{"formula": "Mo4FeS8", "sg": "#216", "xc": "DFT (r2SCAN)", "remark": "doubtful: it includes the strain energy of another functional's geometry", "energy of formation [eV per atom]": -0.82}
{"formula": "LiSbCr4O8", "sg": "#44", "xc": "PW91", "energy of formation [eV per atom]": -2.00}